Simulation summary

[r²SCAN+rVV10] monoclinic TaOBr₂ [C2/m]: formation energy from the elements = -1.80 eV/atom
[r2SCAN] orthorhombic Ba₃Ca₄Au₄ [Immm]: formation energy from the elements = -0.62 eV/atom
[r²SCAN+U] monoclinic CaCrF₅ [C2/c]: formation energy from the elements = -3.56 eV/atom
[r2SCAN] hexagonal Eu₂Ni₂Br [P6̄m2]: formation energy from the elements = -0.83 eV/atom
[r2SCAN] cubic Mg₄PdAg [F4̄3m]: formation energy from the elements = -0.35 eV/atom
[r2SCAN] orthorhombic Ag₃SiF₈ [C222]: formation energy from the elements = -2.12 eV/atom
[r²SCAN+rVV10] monoclinic EuSnS₂ [P2₁/c]: formation energy from the elements = -1.49 eV/atom
[r2SCAN] tetragonal Fe₂ZnAl₃ [P4/mmm]: formation energy from the elements = -0.13 eV/atom
[r2SCAN] orthorhombic PdCu₅Al₆ [Cmmm]: formation energy from the elements = -0.31 eV/atom
[r2SCAN] triclinic Li₂(UO₂)₃(P₂O₇)₂ [P1̄]: formation energy from the elements = -2.79 eV/atom
[r²SCAN+U] Sr3Cr(BO3)3 [R-3]: formation energy from the elements = -3.01 eV/atom
[r2SCAN] La6CoPtIn2 [P-1]: formation energy from the elements = -0.49 eV/atom
[r2SCAN] tetragonal ordered Zr₀.₂Ti₀.₈Fe [P4/mmm]: formation energy from the elements = -0.15 eV/atom
[r2SCAN] tetragonal Ti₅In₄ [I4/mmm]: formation energy from the elements = -0.17 eV/atom
[r²SCAN+rVV10] orthorhombic Sr₂LaInSe₅ [Cmc2₁]: formation energy from the elements = -1.89 eV/atom
[r²SCAN+rVV10] monoclinic Rb₃K₄AgBr₈ [C2/m]: formation energy from the elements = -1.75 eV/atom
[r2SCAN] Mg4NiSn [Immm]: formation energy from the elements = -0.15 eV/atom
[r2SCAN] La3PtIn [P21/m]: formation energy from the elements = -0.73 eV/atom
[r²SCAN+rVV10] Rb2KSbCl6 [P21/c]: formation energy from the elements = -1.84 eV/atom
[r²SCAN+U] rhombohedral La₂CdCoO₆ [R3̄]: formation energy from the elements = -2.46 eV/atom
[r2SCAN] Mg2Pd4Ga3 [C2/m]: formation energy from the elements = -0.65 eV/atom
[r²SCAN+U] orthorhombic Hg₃CrO₅ [Pca2₁]: formation energy from the elements = -1.01 eV/atom
[r2SCAN] monoclinic FeNi₂PdPt [P2₁/m]: formation energy from the elements = -0.10 eV/atom
[r²SCAN+rVV10] C13H19NO3 [P21]: formation energy from the elements = -0.23 eV/atom